First-principles data

When a surface Pd atom (bonded to 9 Pd, and to Cl of the adsorbate; level with the adsorbate-free surface's top heavy atom; one of 2 alike) beside intact adsorbed MoO2Cl2 on clean Pd(111) (0.95 nm⁻² coverage) is calculated with r²SCAN+rVV10 (remark: at best metastable, as a reacted form is lower), the shortest Pd–Pd bond length is 2.71 Å, the maximum Pd–Pd bond length is 2.82 Å and the Pd–Cl bond length to the adsorbate is 2.38 Å.